At the r2SCAN's harmonic phonons level, ScGa7N8 (Cm) shows a zero-point correction to E_g from r2SCAN phonons, excluding lattice expansion of -211 meV and a phonon-induced bandgap shift ΔE_g at T = 300 K (r2SCAN phonons, no thermal expansion) of -270 meV. At the r2SCAN's harmonic phonons level, 1T-ZrS2 (P-3m1) shows a zero-point correction to E_g from r2SCAN phonons, excluding lattice expansion of -120 meV and a phonon-induced bandgap shift ΔE_g at T = 300 K (r2SCAN phonons, no thermal expansion) of -127 meV. According to r2SCAN's harmonic phonons, rhombohedral ZnInAsSe (R3m) has a zero-point correction to E_g from r2SCAN phonons, excluding lattice expansion of -39 meV and a phonon-induced bandgap shift ΔE_g at T = 300 K (r2SCAN phonons, no thermal expansion) of -109 meV.